Computed values

DLPNO-CCSD(T)/CBS//B3LYP-D4 plus ωB97M-V/SMD solvation predicts that Si-Si bond oxidation by H2O2 in water (silicon cluster model Si(SiH3)2(OH)-SiH3) (reactants plus 2 explicit H2O, etchant conc. 1 M, multistep oxidative route) (remark: this method missed its lab check; the change with temperature is unreliable) has a log10(k_Eyring/s⁻¹) per bond at 80 °C with 1 mol/L etchant of -5.5.